Calculated properties

* Sr2MgBi2 (Cmc21), (100) surface, 9.7 Å film: TM ionisation energy 3.69 eV